Computed values

revPBE+D3(BJ) gives a neutral hydrogen interstitial (H_i) in zinc blende BeSe (54-atom simulation cell, Se-rich chemical potentials) (remark: doubtful: it includes the strain energy of another functional's geometry) an E_f of 2.56 eV.
MACE-MPA-0+D3(BJ) (machine-learned potential) predicts that a neutral gallium antisite on the arsenic site (Ga_As) (site 3 of 6) in As3Ga2In (P3m1) (36-atom supercell, elemental reference states) has an E_f of 1.32 eV.
DFT-PBE gives a neutral germanium vacancy (V_Ge) (site 1 of 2) in Ge2HfO8Zr (I-4) (24-atom supercell, elemental reference states) an E_f of 10.42 eV.
r²SCAN+SOC gives a neutral ruthenium vacancy (V_Ru) (site 2 of 3) in PtRu5 (P-6m2) ((0001) biaxial strain ε = +1.5%, 24-atom cell, Ru-rich limit) (remark: doubtful: it includes the strain energy of another functional's geometry) an E_f of 3.23 eV.
DFT-PBEsol predicts that a neutral tin antisite on the titanium site (Sn_Ti) in full-Heusler Fe2SnTi (32-atom supercell, elemental reference states) has an E_f of 2.33 eV.
SevenNet-0 (machine-learned potential) predicts that a neutral silicon antisite on the germanium site (Si_Ge) in GeSi (P-3m1) (36-atom simulation cell, Si-rich chemical potentials) has an E_f of 0.00 eV.
r²SCAN+D3(BJ) gives a neutral aluminum antisite on the phosphorus site (Al_P) (next to 1 Al and 3 Ga) in AlAs4Ga5P2 (Pm) (24-atom supercell, elemental reference states) (remark: doubtful: it includes the strain energy of another functional's geometry) an E_f of 3.17 eV.
MACE-MPA-0 (machine-learned potential) predicts that a neutral lithium interstitial (Li_i) in MoSeTe3W (P3m1) (24-atom supercell, elemental reference states) (remark: doubtful: it includes the strain energy of another functional's geometry) has an E_f of -0.50 eV.
DFT-PBEsol gives a neutral S vacancy in Mn2SSe (R-3m) (28-atom cell, from the pure elements) an E_f of 3.33 eV.
DFT-PBE predicts that a neutral indium vacancy (V_In) (site 6 of 6) in AlAs5In6P2 (P1) (28-atom supercell, elemental reference states) (remark: doubtful: it includes the strain energy of another functional's geometry) has an E_f of 2.90 eV.
PET-MAD-S 1.6 (machine-learned potential) predicts that a neutral arsenic antisite on the gallium site (As_Ga) (site 2 of 4) in As2Ga4In3P5 (Cm) (28-atom supercell, elemental reference states) has an E_f of 2.28 eV.
DFT-r2SCAN gives a neutral tin vacancy (V_Sn) in BrInPSn (R3m) (28-atom supercell, elemental reference states) (remark: doubtful: it includes the strain energy of another functional's geometry) an E_f of -0.01 eV.
GFN1-xTB (tight binding) gives a neutral germanium interstitial (Ge_i) in Ge (32-atom supercell, elemental reference states) an E_f of 3.76 eV.
vdW-DF-C09 gives a neutral N vacancy (site 2 of 3) in Sc4InN5 (R-3m) (30-atom cell, from the pure elements) (remark: doubtful: it includes the strain energy of another functional's geometry) an E_f of 4.52 eV.
DFT-PBE predicts that a neutral Cu interstitial in InCu7O4 (C2/m) (24-atom cell, from the pure elements) has an E_f of 1.32 eV.
SevenNet-0+D3(BJ) (machine-learned potential) predicts that a neutral sulfur interstitial (S_i) in 2H-S2Sn (P-3m1) ((0001) biaxial strain ε = +1%, 27-atom cell, Sn-rich limit) has an E_f of 1.64 eV.